| Crystal | Symmetry | Case | Functional | Remark | Result |
|---|---|---|---|---|---|
| In7AlAs8 | R3m | neutral As vacancy defect (Vac_As) (site 7 of 8), cell size N_atoms = 48 | HSEsol | doubtful | net spin moment of the cell 1 μB |
| Hf4GeC2Bi | P-6m2 | neutral N interstitial, 32-atom cell, from the pure elements | SOGGA11 | doubtful: it includes the strain energy of another functional's geometry | formation energy -0.38 eV |